DFT results

| Formula | Symmetry | System | Theory | Remark | Result |
|---|---|---|---|---|---|
| C16 Zr2Ni | I4/mcm | - | r2SCAN+rVV10 | - | mean density of states in a window of roughly ±0.2 eV centred on EF 0.956 states/eV per atom |
| tetragonal V2AlO4 | I4_1/amd, tetragonal | neutral vanadium vacancy, 28-atom simulation cell | DFT-PBE | - | mean density of states in a window of roughly ±0.4 eV centred on EF 0.491 states/eV per atom; spin polarization around the Fermi energy 21.41 %; total magnetic moment per cell 1.575 μB; maximum local spin moment 1.590 μB |
| ThCr2Si2-type SrCo2P2 | I4/mmm | (101) surface, 7.1 Å film | DFT-PBEsol | - | mean density of states in a window of roughly ±0.2 eV centred on EF 0.536 states/eV per atom; maximum local spin moment 0.000 μB |
| monoclinic BaPbSO5 | Cm, monoclinic | - | PW91 | - | mixing energy relative to Pb2SO5 and Ba2SO5 in the C2/m structure -39.59 meV/atom |
| orthorhombic ordered Sn0.25Ge0.25Si0.5O2 | Cmmm, orthorhombic | neutral Si vacancy, 24-atom cell, chemical potentials of the pure elements | PBEsol+D3(BJ) | doubtful: it includes the strain energy of another functional's geometry | formation energy 13.8 eV |
| tetragonal ordered Hf0.5Zr0.25Ti0.25O2 | P-42m, tetragonal | - | revTPSS | doubtful: it includes the strain energy of another functional's geometry | mixing energy relative to HfZrO4 and HfTiO4 in the Pban structure -7.841 meV/atom |
| hexagonal Cs3Y3N2 | P-62m, hexagonal | - | DFT (LDA) | - | mean density of states in a window of roughly ±0.4 eV centred on EF 0.923 states/eV per atom |
| monoclinic GaScO3 | Cm, monoclinic | neutral O vacancy (next to 1 Ga and 3 Sc), 30-atom simulation cell | DFT-PBE | - | average outward breathing displacement of the defect's nearest neighbours -0.035 Å; largest displacement magnitude among host-lattice atoms 0.247 Å |
| cubic PbNbO3 | Pm-3m, cubic | - | hybrid DFT (HSE06) | - | calculated energy gap 0.0 eV |
| hexagonal LiSe | P6_3/mmc, hexagonal | - | DFT-PBEsol | - | average volume per atom 19 Å³ per atom |
| ordered GeSe0.5S0.5 | - | isolated sheet | DFT (LDA) | - | formation energy per atom -0.2 eV/atom |
| trigonal ordered AlAs0.5Sb0.5 | P3m1, trigonal | (11-20) face, film thickness 10.4 Å | MACE-MPA-0+D3(BJ) (machine-learned potential) | - | specific surface energy 0.7 J m-2 |